r²SCAN run on Sc6Ag5 (Immm), (123) surface finished: E_surf = 1.2 J/m2
r²SCAN run on N3 Sc1 Zr2 (P4/nmm, tetragonal), (001) face finished: E_surf = 1.5 J/m2
r²SCAN run on beta-silver orthovanadate, (110) face finished: E_surf = 0.5 J/m2
r2SCAN+D4 run on Pt5 Te6 (R-3m, rhombohedral), (0001) face finished: E_surf = 0.3 J/m2
r2SCAN+rVV10 run on Mg2 Sn1 Te4 (I-4, tetragonal), (114) face (remark: may be polar) finished: E_surf = 0.5 J/m2
r2SCAN+rVV10 run on ScTe3 (Cmcm), (110) surface (remark: perhaps lowered by a distortion) finished: E_surf = 0.2 J/m2
r²SCAN run on Sc2SiS (Cmcm), (010) surface finished: E_surf = 0.6 J/m2
r2SCAN+rVV10 run on Mo5Ru (P-3m1), (11-22) surface finished: E_surf = 3.4 J/m2
r²SCAN run on Pd3 S1 (Cmcm, orthorhombic), (001) face finished: E_surf = 1.1 J/m2
r2SCAN+rVV10 run on Cu3 Ge1 S4 (P-43m, cubic), (111) face finished: E_surf = 0.5 J/m2
r²SCAN run on ScSi (I41/amd), (114) surface finished: E_surf = 1.4 J/m2
r²SCAN run on TiSi39C40 (Pm), (10-2) surface (remark: may be polar) finished: E_surf = 3.6 J/m2
r²SCAN run on Re3B (R-3c), (0001) surface finished: E_surf = 2.9 J/m2
r²SCAN run on HgGaAlSiAs4 (I-4), (100) surface finished: E_surf = 0.6 J/m2
r²SCAN run on Ge2 N7 Nb1 Th2 (P-42_1m, tetragonal), (111) face (remark: may be polar) finished: E_surf = 1.5 J/m2
r²SCAN run on ScSbO4 (P21212), (101) surface finished: E_surf = 1.6 J/m2
r²SCAN run on O19 Pb4 Ta6 (I23, cubic), (100) face finished: E_surf = 0.8 J/m2
r2SCAN+rVV10 run on Li1 Pt1 Sc1 (Cmcm, orthorhombic), (011) face finished: E_surf = 1.3 J/m2
r2SCAN+rVV10 run on P1 Se4 Y1 (P-1, triclinic), (010) face finished: E_surf = 0.2 J/m2
r2SCAN+rVV10 run on AlSb (Cm), (40-1) surface finished: E_surf = 0.7 J/m2
r²SCAN run on Pd1 Pt1 S2 (P4_2/m, tetragonal), (120) face (remark: may be polar) finished: E_surf = 1.0 J/m2
r²SCAN run on Ca3GeN3 (R-3), (2-1-13) surface finished: E_surf = 1.1 J/m2
r²SCAN run on Hf2TiNb3O9N3 (P21), (10-3) surface finished: E_surf = 1.5 J/m2
r²SCAN run on CuAu2NbTeSe3 (Cm), (001) surface finished: E_surf = 0.4 J/m2